First-principles data

derived from HSE06, and from the study of a defect (r2SCAN, against HSE06's band edges) run on Cs2LiVO4 (Cmc21), interstitial H finished: ΔEf(H⁺) for EF at the donor level of hydrogen = 2.11 eV
derived from HSE06, and from the study of a defect (r2SCAN, against HSE06's band edges) run on Sr3(BO3)2 (Pnnm), interstitial H finished: ΔEf(H⁺) for EF at the donor level of hydrogen = 1.89 eV
derived from HSE06, and from the study of a defect (r2SCAN, against HSE06's band edges) run on Ba2ZnO3 (C2/c), interstitial H finished: ΔEf(H⁺) for EF at the donor level of hydrogen = 1.57 eV
derived from HSE06, and from the study of a defect (r2SCAN, against HSE06's band edges) run on strontium orthostannate (Sr2SnO4) (Cmce, no. 64), H_i center finished: ΔEf(H⁺) for EF at the donor level of hydrogen = 1.83 eV
derived from HSE06, and from the study of a defect (r2SCAN, against HSE06's band edges) run on strontium orthogermanate (Sr2GeO4) (Pna21, no. 33), H_i center finished: ΔEf(H⁺) for EF at the donor level of hydrogen = 1.70 eV
derived from HSE06, and from the study of a defect (r2SCAN, against HSE06's band edges) run on ZnCaSi3O8 (P-1, no. 2), H_i center finished: ΔEf(H⁺) for EF at the donor level of hydrogen = 2.13 eV